Calculated properties

## face-centered cubic Al(110)/cubic AlP(110)
r²SCAN+rVV10 with HSE06 band edges results
remark: this method failed a lab check: a barrier's change between two metals on one substrate
electron barrier: 0.718 eV
hole barrier: 1.55 eV

## tetragonal Ti5Si4(100)/rhombohedral NaTmS2(0001)
r²SCAN+rVV10 with HSE06 band edges results
remark: this method failed a lab check: a barrier's change between two metals on one substrate; 4f levels left out
electron barrier: 0.670 eV
hole barrier: 2.50 eV